Simulation summary

Ta at a Σ = 7 (321)[-111] symmetric tilt boundary in BCC Mo, 1 solute atom per 0.93 nm² / r²SCAN (remark: only its sign was checked against measurements) / Δ(2γ_int) per solute atom in the Rice-Wang model, solute in the as-cleaved position (negative = embrittling): 0.23 eV / ΔW_sep per unit area, no solute redistribution after cleavage: 0.04 J m⁻²
B20-structured CoSi(001) / TiN(111) (N-terminated) coincidence interface containing interstitial C, areal solute density 1/1.15 nm⁻², commensurate 6:15 surface cells, θ = 0°, ε(TiN) = 1.5%, -2.4% / r²SCAN (remark: this method missed its lab check; an idealized interface, with no sites tried inside the TiN; may not be fully relaxed; the host has moments that may be an artifact; the interface was relaxed in a higher electronic state) / Rice-Wang change in work of separation per solute atom, solute on the CoSi fracture surface (negative if embrittling): 1.20 eV / change in ideal work of separation per unit area on solute segregation, solute remaining on the CoSi surface: 0.17 J m⁻²